- Li2Cd2Ag (P4/n, tetragonal), 2 + 2 superlattice: PET-MAD-S 1.6 (machine-learned potential) modulus of rigidity (Hill average) 16.04 GPa, aggregate Young's modulus Y (VRH) 42.68 GPa, polycrystalline Poisson's ratio ν (Hill average) 0.331, longitudinal sound velocity v_l (polycrystalline) 3.137 km/s, v_t (polycrystal) 1.578 km/s, Debye characteristic temperature from elastic data 201.5 K
- LiNbO3-type ZnSnO3: HSE06 (remark: doubtful) hole effective mass (harmonic mean over directions) 2.405 m₀
- Cs2TeSeS4 (P1, triclinic): PBEsol calculated electronic band gap 1.2 eV
- RuNiAu2 (P4mm, tetragonal): PBEsol ΔH_f 0.2 eV/atom